Q: What does r2SCAN give for a Ga atom (bonded to 4 O at 1.79 to 1.90 Å) (the higher in coupling of 2 such) in amorphous In-Ga-Zn oxide (In:Ga:Zn = 3:1:1) (defect-free, quenched sample 4) (remark: such values missed their lab check; a learned potential made the glass)?
A: The ⁷¹Ga NMR quadrupolar coupling parameter C_Q is 19.1 MHz and the quadrupolar asymmetry parameter ηQ is 0.58.

Q: What does HSE06 give for interstitial hydrogen in amorphous indium zinc oxide (In:Zn = 1:3) (EF = E_CBM, μ = ½E(H₂)) (remark: a learned potential made the glass; not checked against measurements; some of its traps are shallow in r2SCAN, and may ionise in a larger cell)?
A: The SD of E_form over sites (charge state -1) is 0.38 eV and the site-to-site spread (1σ) in the formation energy of the -1 state with only the hydride counted for the -1 state is 0.22 eV.

Task: estimate the harmonic transition-state theory on RPBE//rev-vdW-DF2 result for the elementary step Ta(NH₂)I* → Ta(NH)I* + H* on the N-terminated (101̄1) surface of ε-phase TaN.
Answer: log10 of the forward rate constant in s⁻¹ at 200 °C 4.4, log10 of the forward rate constant in s⁻¹ at 300 °C 5.9, log10 of the forward rate constant in s⁻¹ at 400 °C 7.0 and log₁₀(k_−1/s⁻¹), reverse step, per site with θ = 1 for each reacting adsorbate, T = 300 °C -3.6

Task: estimate the r2SCAN result for an O atom (bonded to 1 Ga and 2 Zn; 3.72 Å from the defect) at interstitial H (charge -1; as H on metal; nearest metals Zn at 1.7 Å, Zn at 1.8 Å, Zn at 2.6 Å, Zn at 3.3 Å and Zn at 3.3 Å) in a-Ga-Zn-O (cation ratio Ga:Zn = 1:5) (remark: such values missed their lab check; a learned potential made the glass; usually not the lowest form at this charge).
Answer: ¹⁷O C_Q 4.00 MHz and quadrupolar asymmetry parameter ηQ 0.75

Q: What does rev-vdW-DF2 give for CH₃N(CH₃)CH₂CHNCH₃ adsorbed on the (111) facet of CoSi₂ with Si as the terminating layer (remark: this method missed its lab check on binding energies)?
A: The ΔG_ads (harmonic approximation, 200 °C, 10 Pa) is -0.47 eV, the ΔG_ads (harmonic approximation, 300 °C, 10 Pa) is -0.15 eV and the ΔG_ads (harmonic approximation, 400 °C, 10 Pa) is 0.16 eV.

Q: What does r2SCAN give for a substitutional iodine impurity in cubic Al [No. 225]?
A: The relaxation volume in a 216-site supercell is 20.0 Å3 and the distance from the point-defect atom to the closest aluminum atom is 2.96 angstrom.

Q: What does ωB97M-V/C-PCM//B3LYP-D4 give for the aqueous cleavage of the Ga-O bond of [Ga(OH)3-OSi(OH)3]⁻ (a cluster model of a silicate of Ga) by F⁻ (plus 3 explicit H2O, etchant conc. 1 M, route beginning with attachment of the incoming group to the metal) (remark: this method missed its lab check; continuum solvation is poor at so high a charge; the metal has fewer neighbors than in many solids, so may react far more easily than its film; the metal may hold too few waters; ωB97M-V's barriers on metals are below measured ones; forms with a further bridge, which can be much lower, were left out)?
A: The effective activation Gibbs energy at 25 °C (maximum rise above the lowest preceding minimum, reactants included) is 49.1 kJ/mol and the lg(k/s⁻¹) per bond from Eyring theory at 25 °C and c(etchant) = 1 mol/L is 4.2.

Task: estimate the r2SCAN+rVV10 result for the band of the O-H stretch of hydrogen-bonded OH bonded to Si (one mode per cell) at the reacting site after the step Hf-O-H* + HfCl4 → Hf-O-HfCl3* + HCl (earlier: HfCl4 binds at O-H and loses Cl as HCl, then H2O replaces the grafted group's Cl with OH, releasing HCl (three times)) on hydroxylated α-cristobalite SiO₂(101) (single silanols, 4.9 OH/nm²) (simulation cell of 1.6 nm²) (remark: the product may have lower forms).
Answer: average length of the bonds undergoing the stretching vibration 0.973 angstrom, Cartesian IFC between the bonded atoms in the bond direction 43.9 eV/Å² and HB length (H...O) 1.90 angstrom

Q: What does PBEsol give for B-doped wurtzite AlN with B on 25% of cation sites (σ = 0, monodomain, single SQS configuration, Al₃₆B₁₂N₄₈) (remark: not checked against measurements)?
A: The piezoelectric stress coefficient e33 is 1.17 C/m², the piezoelectric stress coefficient e31 is -0.80 C/m², the piezoelectric stress coefficient e15 is -0.22 C/m² and the effective piezoelectric stress coefficient e31,f of a clamped film is -1.17 C/m².

Task: estimate the RPBE result for the bcc molybdenum (110) junction with a 7-atomic-plane Ta-terminated rock-salt TaN(111) liner (layers named in order from the bottom, domain matching 6:5:6 in surface cells, strain within 0.9%, close-packed rows offset in azimuth by 19° then 19° relative to the preceding layer) (remark: the same calculation in r2SCAN missed its lab check; an idealized interface).
Answer: adhesion energy between the TaN and the upper Mo 4.58 J/m2

Q: What does ωB97M-V//ωB97X-D3(BJ) give for gaseous Ta(NEtMe) (name: (ethylmethylamido)tantalum) (remark: not a one-electron transition, so may not be a spectrum's first strong band)?
A: The Ta 6s contribution to the hole orbital after ionisation without geometry relaxation is 81 %, the Ta 5d contribution to the hole orbital after ionisation without geometry relaxation is 15 % and the r_rms (ionized orbital, vertical ionization) is 1.9 angstrom.

Task: estimate the HSE06-D3//r2SCAN+rVV10 result for NEt3 adsorbed on hydroxylated monoclinic ZrO2(-111), with 4.5 bridging OH per nm² (non-dissociative adsorption, θ = 0.75 nm⁻²) (remark: not checked against measurements).
Answer: electronic adsorption energy ΔE_ads, exothermic negative -1.04 eV

Q: What does r2SCAN give for a Ga atom (bonded to 5 O and 1 H; to 5 O without the defect; 1.97 Å from the defect) at interstitial H (charge -1; as H on metal; nearest metals Ga at 1.6 Å, Ga at 2.0 Å, Zn at 2.6 Å, Zn at 3.1 Å and In at 3.3 Å) in amorphous InGaZnO_x (In/Ga/Zn molar ratio 2/1/3) (remark: such values missed their lab check; a learned potential made the glass; usually not the lowest form at this charge)?
A: The ⁷¹Ga NMR quadrupolar coupling parameter C_Q is 19.1 MHz and the quadrupolar asymmetry parameter ηQ is 0.26.

Task: estimate the ωB97X-D3(BJ) result for gaseous NbF4(NHMe)⁻ (doublet, anion of: tetrafluoro(methylamido)niobium).
Answer: distance from the Nb centre to the nearest ligand F atom 1.919 angstrom, longest Nb(center)–F(ligand) distance 1.999 angstrom, distance between Nb and N 1.973 angstrom, smallest F–Nb–F bond angle 90 deg, maximum F-Nb-F angle 179 deg and smallest angle between Nb–F and Nb–N bonds at the same Nb atom 87 deg

Task: estimate the HSE06 on r2SCAN geometries result for an O atom (bonded to 1 In, 1 Ga and 1 Zn; 2.97 Å from the defect) at an O vacancy (charge 0; the missing O was bonded to 2 In, 1 Ga and 1 Zn; nearest metals Ga at 1.6 Å, In at 1.7 Å, Zn at 2.1 Å, In at 2.5 Å and In at 3.5 Å) in amorphous InGaZnO_x (In/Ga/Zn molar ratio 2/3/1) (remark: such values missed their lab check; a learned potential made the glass).
Answer: ¹⁷O C_Q 5.21 MHz

Task: estimate the HSE06 + Boltzmann transport with a constant mean free path result for orthorhombic Y₃Ag₃Ga₈ [No. 71] (r2SCAN-relaxed structure, a < b < c) (remark: the same calculation in r2SCAN missed its lab check).
Answer: low-field ordinary Hall constant at 295 K for a field applied along the a direction (positive if hole-like) -19.8 ×10⁻¹⁰ m³/C, ordinary RH at 295 K (H ∥ b, low-field limit, negative if electron-like) -10.2 ×10⁻¹⁰ m³/C, initial slope dρ_H/dB of the ordinary Hall resistivity at 295 K for B ∥ c (negative if electron-like) -9.28 ×10⁻¹⁰ m³/C and 295 K ordinary Hall coeff. (low field, avg. over directions, − for electrons, + for holes) -13.1 ×10⁻¹⁰ m³/C

Task: estimate the a collision-limit estimate on CCSD(T)//PBE0-D3(BJ) result for the gas-phase reaction BH3(SMe2) → BH3 + Me2S (remark: not checked against measurements).
Answer: upper bound on log10(k∞/s⁻¹) at 200 °C 6.2, upper bound on log10(k∞/s⁻¹) at 300 °C 8.1 and upper bound on log10(k∞/s⁻¹) at 400 °C 9.4

Task: estimate the ωB97X-D3(BJ) result for the transition state of the gas-phase ligand exchange SiCl4 + AlH3 → SiHCl3 + AlH2Cl (singlet path, step 1 of 2).
Answer: modulus of the imaginary frequency ω‡ 209 cm-1, additional inter-reactant Si–Al bond distance 3.09 angstrom, Si-Al MBO (additional reactant–reactant bond) 0.12 and net Hirshfeld charge on the first reactant moiety 0.12 e

Task: estimate the rev-vdW-DF2 result for bond cleavage in NHNH* yielding NHN* and H* on the Mo/N-terminated (001) facet of β-phase Mo₂N.
Answer: length of the breaking N-H bond in the transition state 1.53 angstrom, ν_imag of the transition state (magnitude, slab frozen) 1135 cm-1, net Bader charge of the adsorbate at the transition state -1.11 e and E_ZPE(TS) − E_ZPE(IS) -0.18 eV

Q: What does r2SCAN+rVV10 give for a C atom (bonded to 2 H, N and C) of gaseous ethylamine (EtNH2) (gas phase, single molecule)?
A: The minimum bond distance r_min(C–H) is 1.09 angstrom, the d_max(C–H) is 1.10 angstrom, the C–N bond length is 1.46 angstrom and the d(C–C) is 1.52 angstrom.

Task: estimate the HSE06 on r2SCAN geometries result for an O atom (bonded to 2 In and 1 Zn at 1.93 to 2.09 Å) in amorphous InGaZnO_x (In/Ga/Zn molar ratio 2/2/1) (pristine structure from quench run 3) (remark: such values missed their lab check; a learned potential made the glass).
Answer: ¹⁷O C_Q 5.97 MHz

Q: What does PBEsol on rescaled r2SCAN geometries give for a free-standing 0.81 nm diameter [110] nanowire of CoSi [P213] (30 atoms per repeat, as Co15Si15)?
A: The density of states at the Fermi level is 0.614 states/(eV atom).

Q: What does r2SCAN give for an O atom (bonded to 2 Ga and 1 Zn at 1.85 to 2.05 Å) in a-Ga-Zn-O (cation ratio Ga:Zn = 2:1) (pristine structure from quench run 2) (remark: such values missed their lab check; a learned potential made the glass)?
A: The ¹⁷O C_Q is 5.00 MHz and the quadrupolar asymmetry parameter ηQ is 0.23.

Q: What does ωB97M-V//ωB97X-D3(BJ) give for the gas-phase dissociative ionization e⁻ + SiF2(NMe2) → SiF2⁺ + NMe2 + 2 e⁻ (remark: not checked against measurements)?
A: The thermodynamic threshold (T = 0 K) is 12.65 eV.

Q: What does HSE06 give for a pair made of an oxygen-on-nitrogen substitution and a nitrogen monovacancy in beta-Si₃N₄ [No. 176] (charge -1, spin 1/2, on the N site with 3 Si at a mean 1.73 Å and the N site with 3 Si at a mean 1.74 Å, about Cs symmetry, nucleus: N with 3 Si at 1.72 to 1.90 Å, 1.9 Å from the atom with the most spin, mean of 2 alike)?
A: The a_iso(¹⁴N) is 4.09 MHz, the dipolar hyperfine coupling T of ¹⁴N (A∥ = A_iso + 2T) is 1.80 MHz, the ¹⁴N nuclear quadrupole coupling constant is -2.31 MHz, the electric field gradient asymmetry parameter is 0.33, the local spin population from Voronoi analysis is 0.042 electrons and the local s-channel spin population (PAW-sphere projection) is 0.002 electrons.

Task: estimate the r2SCAN+rVV10 result for a shorted capacitor of tetragonal (P4mm) KNbO3 (001) between Ru-ended RuAl(001) electrodes (17 cation planes thick, ending in KO, CsCl-type RuAl strained to fit the film, abrupt single-domain model, planes counted from the interface that the polarization points away from) (remark: not checked against measurements; the electrode is strained by up to 5.8%).
Answer: average cation Bader charge in cation layer 1 0.78 e, average cation Bader charge in cation layer 2 2.83 e, average cation Bader charge in cation layer 3 0.83 e, average cation Bader charge in cation layer 4 2.85 e, average cation Bader charge in cation layer 5 0.83 e and average cation Bader charge in cation layer 6 2.86 e

Q: What does r2SCAN + transition-state theory give for hydrogen interstitial defect in amorphous In-Ga-Zn oxide of metal composition In:Ga:Zn = 1:4:1 (174-atom cell, configuration 5) (remark: a learned potential made the glass; the activation energy is too high, to judge by measurements)?
A: The log10 diffusion coefficient (cm²/s) of the defect with charge +1 at T = 100 °C is -21.2, the log10 diffusion coefficient (cm²/s) of the defect with charge +1 at T = 200 °C is -16.8, the log10 diffusion coefficient (cm²/s) of the defect with charge +1 at T = 300 °C is -14.0 and the log10 diffusion coefficient (cm²/s) of the defect with charge +1 at T = 400 °C is -12.0.

Task: estimate the r2SCAN+rVV10 result for a slab model of the tetragonal HfO₂ (110) surface (P42/nmc, free-standing, 4 cation layers) (lattice allowed to relax in the film plane, symmetry kept fixed, areas evaluated as cut, nothing adsorbed, axes of the 3.6 × 3.6 × 5.2 Å cell) (remark: this method missed its lab check; keeps its phase only while its symmetry is held).
Answer: Δd_1,2/d_bulk (cation layers counted from the surface, average of both surfaces) 3.7 % and Δd_2,3/d_bulk (cation layers counted from the surface, average of both surfaces) 1.8 %

Task: estimate the transition-state theory on r2SCAN+rVV10 result for one CH4 molecule in amorphous SiOCN with 11 at.% H (Si₄₀O₄₀N₁₈C₁₀H₁₄ model) (bottleneck of one simulation box, ring composition Si9N6O3, nearest atom of the unperturbed glass 1.74 Å from the center, minimum guest–host separation r(H···H) = 1.84 Å) (remark: not checked against measurements; the glass is a bond-switching model; may hold only below about 10^5 Pa; uncertain by an order of magnitude or more; a real film may be far more permeable).
Answer: log₁₀[P/(mol m⁻¹ s⁻¹ Pa⁻¹)] (that cell, dilute gas, 25 °C) -38.1

Task: estimate the rev-vdW-DF2 result for SbH3 adsorbed on bare Cu(111) (coverage 1.14 per nm², reacted: split into SbH2 (on Cu) and H (on Cu), 1 Sb-H bond opened) (remark: the same calculation in r2SCAN+rVV10 missed its lab check; other products may be lower).
Answer: reactive adsorption energy from the gas (negative if exothermic) -1.64 eV

Q: What does r2SCAN-D4/SMD//B3LYP-D4 give for the aqueous cleavage of the Si-Si bond of SiH2(OH)-SiH2BH3⁻ (a cluster model of boron-doped silicon) by HF2⁻ (3 additional explicit H₂O, etchant at 1 mol L⁻¹, associative reaction path) (remark: this method missed its lab check; no saddle was found, so a constrained structure stands in for it; continuum solvation is poor at so high a charge)?
A: The free energy of the Si–F bond-forming transition state TS1 relative to the isolated reactants at 25 °C is 55.9 kJ/mol.

Q: What does optB88-vdW//rev-vdW-DF2 give for the reaction 3 RhSi(s) + RhH(PF3)4(g) → 4/3 Rh2P(s) + 4/3 RhP2(s) + 3 SiF4(g) + 1/2 H2(g) (remark: this method missed its lab check, putting depositions too far uphill)?
A: The ΔE_rxn (electronic) is -9.39 eV, the reaction free energy at 200 °C with each gas at 1 bar is -10.87 eV, the reaction free energy at 300 °C with each gas at 1 bar is -11.15 eV and the reaction free energy at 400 °C with each gas at 1 bar is -11.43 eV.